CGe5Sn6 (P3m1) by r2SCAN => enthalpy of formation 0.35 eV atom⁻¹
Al5CuRu4 (P4/mmm) by PBEsol => enthalpy of formation -0.57 eV atom⁻¹
GaInP2 (P3m1) by SCAN => enthalpy of formation -0.35 eV atom⁻¹
Bi12HfO20 (I23) by HSE06 => enthalpy of formation -1.37 eV atom⁻¹
Al2B4PSb5 (P3m1) by r2SCAN => enthalpy of formation 0.18 eV atom⁻¹
NiV (Pm-3m) by RPA@PBEsol (remark: doubtful: it includes the strain energy of another functional's geometry) => enthalpy of formation -0.02 eV atom⁻¹
AgGaS4Zn2 (Ama2) by r2SCAN => enthalpy of formation -0.76 eV atom⁻¹
AlGa2PS3 (Cm) by TM => enthalpy of formation -0.73 eV atom⁻¹
La2MnFeO6 (R-3) by SCAN (remark: doubtful: it includes the strain energy of another functional's geometry) => enthalpy of formation -2.98 eV atom⁻¹
Nb3Pt3Ge2Si (P-62m) by PBEsol => enthalpy of formation -0.65 eV atom⁻¹
HfTi2Zn2Al2 (C2/m) by r2SCAN+SOC (remark: doubtful: it includes the strain energy of another functional's geometry) => enthalpy of formation -0.35 eV atom⁻¹
K2PbAs2 (Ibam) by r2SCAN => enthalpy of formation -0.40 eV atom⁻¹
La6O12U (R-3) by PBEsol => enthalpy of formation -3.51 eV atom⁻¹
AlCaCo2Y (Imm2) by MACE-MPA-0 (machine-learned potential) => enthalpy of formation -0.23 eV atom⁻¹
Ba2Br6Cu (I4/mmm) by SevenNet-0 (machine-learned potential) => enthalpy of formation -1.65 eV atom⁻¹
SnSi6C7 (Imm2) by AM05 (remark: doubtful: it includes the strain energy of another functional's geometry) => enthalpy of formation -0.03 eV atom⁻¹
Co4InPt (P-6m2) by PBEsol => enthalpy of formation 0.21 eV atom⁻¹
GaIn4PSb4 (R3m) by vdW-DF-cx => enthalpy of formation -0.03 eV atom⁻¹
Al6N5As (R3) by rSCAN (remark: doubtful: it includes the strain energy of another functional's geometry) => enthalpy of formation -1.28 eV atom⁻¹
Ga2AlN2Sb (Imm2) by HSE06 (remark: doubtful: it includes the strain energy of another functional's geometry) => enthalpy of formation -0.28 eV atom⁻¹
AlPSSi (P3m1) by rev-vdW-DF2 => enthalpy of formation -0.58 eV atom⁻¹
NiTaNb2W4 (C2/m) by r2SCAN => enthalpy of formation 0.07 eV atom⁻¹
As2CdLaLi (P3m1) by PBEsol => enthalpy of formation -0.90 eV atom⁻¹
SnGe4SiN8 (I-4) by PET-OMat-S (machine-learned potential) => enthalpy of formation -0.11 eV atom⁻¹